First-principles data

- rock-salt CdSe: PBEsol average v_F 4.428 10⁵ m/s